First-principles data

DFT (PBEsol) run on Ba3In2O5F2 (space group I4/mmm), titanium incorporated on the indium sublattice, substitution level 1/4 finished: ΔE_sub = -3.6 eV
r²SCAN+D4 run on ordered In0.25Ga0.75Se0.75S0.25 (space group P3m1), phosphorus incorporated on the selenium sublattice (site 1 of 3), substitution level 1/12 finished: ΔE_sub = 1.6 eV
BLYP run on ordered AlP0.75As0.25 (space group P-4m2), carbon incorporated on the phosphorus sublattice (site 2 of 2), +1.5% biaxial strain in the (001) plane, 1/12 doping (remark: doubtful: it includes the strain energy of another functional's geometry) finished: ΔE_sub = 2.7 eV
PET-OMat-S (machine-learned potential) run on SrAl2Si2 (space group P-3m1), Zn substituting for Al, 1 in 12 finished: ΔE_sub = 0.4 eV
DFT (r2SCAN) run on ZrNi4Sn (space group F-43m), gallium incorporated on the tin sublattice, substitution level 1/4 finished: ΔE_sub = -0.3 eV
DFT (r2SCAN) run on Na2TaO3 (space group C2/m), lead incorporated on the sodium sublattice (site 2 of 3), substitution level 1/12 finished: ΔE_sub = 4.9 eV
PBE+D3(BJ) run on beta-TiBr3, hafnium incorporated on the titanium sublattice, substitution level 1/6 finished: ΔE_sub = -0.7 eV
DFT (PBE) run on CdZn2In2O6 (space group R3m), magnesium incorporated on the zinc sublattice (site 1 of 2), substitution level 1/8 finished: ΔE_sub = -2.6 eV
DFT (PBE) run on LiRuN (space group P63mc), manganese incorporated on the ruthenium sublattice, 1 in every 8, with +1.6% equibiaxial strain parallel to (0001) in the ordered crystal's frame (remark: doubtful: it includes the strain energy of another functional's geometry) finished: ΔE_sub = -0.4 eV
SevenNet-0 (machine-learned potential) run on ordered Hf0.5Zr0.5SiO4 (space group I-4), nitrogen incorporated on the oxygen sublattice (site 1 of 2), substitution level 1/16 finished: ΔE_sub = 5.0 eV
DFT (PBE) run on BP (space group I-4m2), Be substituting for B, under +1.5% of biaxial strain in the (001) plane, 1 in 16 (remark: doubtful) finished: ΔE_sub = 1.0 eV
rev-vdW-DF2 run on ordered Sc0.5In0.5N (space group R-3m), zirconium incorporated on the indium sublattice, biaxial ε∥ = +1.6% in (0001) ({111} in cubic indices), 1/7 substitution (remark: doubtful: it includes the strain energy of another functional's geometry) finished: ΔE_sub = -3.6 eV
SevenNet-l3i5 (machine-learned potential) run on ScAlO3 (space group R32), phosphorus incorporated on the oxygen sublattice (next to 2 Al and 2 Sc), substitution level 1/24 finished: ΔE_sub = 8.1 eV
DFT (PBE) run on Ba2TiSnO6 (space group Fm-3m), Sb substituting for Sn, 1 in 4 (remark: doubtful) finished: ΔE_sub = 1.4 eV
PBE+D3(BJ) run on Sb2Se2Te (space group R-3m), germanium incorporated on the antimony sublattice, 1 in every 14, with +3% equibiaxial strain parallel to (0001) in the ordered crystal's frame finished: ΔE_sub = 0.4 eV
r²SCAN+D4 run on ordered BeTe0.75Se0.25 (space group P-43m), bismuth incorporated on the tellurium sublattice, substitution level 1/12 (remark: doubtful: it includes the strain energy of another functional's geometry) finished: ΔE_sub = 2.6 eV